DFT results

- Al3Sc (Pm-3m), interstitial N next to a vacancy of Al: LAK + defect scattering theory (remark: not checked against measurements) residual resistivity in the dilute limit 20.6 μΩ cm per at.%
- ZrAl (Cmcm), added Zr atom, having taken the site of one Al, which it pushed off: LAK + defect scattering theory (remark: not checked against measurements; less reliable, as a host atom has left its site; may depend on the cell's size; another form may be the real one) residual resistivity in the dilute limit (averaged over directions) 56.3 μΩ cm per at.%
- Al3Nb (I4/mmm), interstitial O next to a vacancy of Nb, D022 structure: RPBE + defect scattering theory (remark: not checked against measurements; only the initial slope, as a whole at.% may add far less) residual resistivity in the dilute limit (averaged over directions) 102 μΩ cm per at.%
- Al6Re intermetallic (Cmcm), N-vacancy pair (N_i–v_Re): LAK + defect scattering theory (remark: not checked against measurements; only the initial slope, as a whole at.% may add far less; another form has nearly the same energy) residual resistivity in the dilute limit (averaged over directions) 148 μΩ cm per at.%
- Al3Lu (Pm-3m), interstitial N next to a vacancy of Al: PBEsol + defect scattering theory (remark: not checked against measurements) residual resistivity in the dilute limit 18.8 μΩ cm per at.%
- AuAl intermetallic (P2_1/m), O-vacancy pair (O_i–v_Al), 2e-site Al vacancy, first neighbor Au at 2.61 Å, β of 92°: r²SCAN + defect scattering theory (remark: not checked against measurements; only metastable, as the same atoms are lower as a pair) residual resistivity in the dilute limit (averaged over directions) 29.6 μΩ cm per at.%, residual resistivity in the dilute limit (along a) 45.7 μΩ cm per at.%, residual resistivity in the dilute limit (along b) 27.6 μΩ cm per at.%, residual resistivity in the dilute limit (along c) 15.6 μΩ cm per at.%
- Al3Ni intermetallic (Pnma), C-vacancy pair (C_i–v_Al), vacancy at the Al 4c Wyckoff position: r²SCAN + defect scattering theory (remark: not checked against measurements) residual resistivity in the dilute limit (averaged over directions) 32.6 μΩ cm per at.%, residual resistivity in the dilute limit (along a) 33.9 μΩ cm per at.%, residual resistivity in the dilute limit (along b) 24.3 μΩ cm per at.%, residual resistivity in the dilute limit (along c) 39.6 μΩ cm per at.%
- Al5Mo (R-3c), interstitial N next to a vacancy of Mo: LAK + defect scattering theory (remark: not checked against measurements; probably only metastable against splitting into two defects) residual resistivity in the dilute limit (averaged over directions) 86.1 μΩ cm per at.%
- tantalum trialuminide (I4/mmm), O-vacancy pair (O_i–v_Al), vacant Al 2b site, D0_22 (TiAl3-type) lattice: LAK + defect scattering theory (remark: not checked against measurements; only the initial slope, as a whole at.% may add far less; spin-orbit coupling would change it; probably only metastable against splitting into two defects) residual resistivity in the dilute limit (averaged over directions) 187 μΩ cm per at.%
- Al2Ti intermetallic (Cmmm), C-vacancy pair (C_i–v_Al), vacancy on the 2d Al site, in a hole beside the vacant site, with the a axis shorter than b: PBEsol + defect scattering theory (remark: not checked against measurements; probably only metastable against splitting into two defects) residual resistivity in the dilute limit (averaged over directions) 16.4 μΩ cm per at.%
- zirconium trialuminide (Pm-3m), C-vacancy pair (C_i–v_Zr): r²SCAN + defect scattering theory (remark: not checked against measurements) residual resistivity in the dilute limit 19.0 μΩ cm per at.%
- Os2Al3 intermetallic (I4/mmm), O-vacancy pair (O_i–v_Al), V_Al on the 2a site: r²SCAN + defect scattering theory (remark: not checked against measurements; only metastable, as the same atoms are lower as a pair) residual resistivity in the dilute limit (averaged over directions) 63.8 μΩ cm per at.%, residual resistivity in the dilute limit (along a) 26.5 μΩ cm per at.%, residual resistivity in the dilute limit (along c) 138 μΩ cm per at.%